DFT results

[GGA-PBEsol] rhombohedral lutetium(III) telluride (Lu2Te3) (R-3, rhombohedral): energy of formation = -1.28 eV/atom
[r²SCAN] BaMgSnAs2 (Cmc21) (remark: doubtful: it includes the strain energy of another functional's geometry): energy of formation = -0.79 eV/atom
[MACE-MPA-0 (machine-learned potential)] La2Co2Pb3GeSi2 (C2): energy of formation = -0.28 eV/atom
[MS0] orthorhombic Y6BiSb2O6 (Fmmm, orthorhombic) (remark: doubtful: it includes the strain energy of another functional's geometry): energy of formation = -2.91 eV/atom
[r²SCAN] FrK2AgAu2Bi2 (C2/m): energy of formation = -0.43 eV/atom
[r2SCAN+rVV10] SrPtPdO6 (P312): energy of formation = -1.07 eV/atom
[HSE] hexagonal VIr3 (P63/mmc, hexagonal) (remark: doubtful: it includes the strain energy of another functional's geometry): energy of formation = -0.61 eV/atom
[r²SCAN] orthorhombic ordered MgS0.2Se0.8 (Imm2, orthorhombic): energy of formation = -1.50 eV/atom
[PET-OMAD-S (machine-learned potential)] Zr2Ti2As4Te3Se (C2): energy of formation = -0.86 eV/atom
[r²SCAN] TiIn2 (Cmmm): energy of formation = -0.17 eV/atom
[r2SCAN+D3(BJ)] monoclinic Sb4As2TeS3 (Cm, monoclinic): energy of formation = -0.20 eV/atom
[HSE] tetragonal RuRh4Pt4 (I4/mmm, tetragonal) (remark: doubtful: it includes the strain energy of another functional's geometry): energy of formation = -0.02 eV/atom
[GGA-PBEsol] tetragonal Ta2Ni4AlGe5 (I4/mmm, tetragonal): energy of formation = -0.16 eV/atom
[GGA-PBEsol] tetragonal PdCu8 (I4/mmm, tetragonal): energy of formation = -0.04 eV/atom
[PBEsol+D3(BJ)] BiSb2As5Te6 (Pm) (remark: doubtful: it includes the strain energy of another functional's geometry): energy of formation = 0.05 eV/atom
[r2SCAN+D3(BJ)] trigonal ordered PdSe1.75S0.25 (P3m1, trigonal): energy of formation = -0.32 eV/atom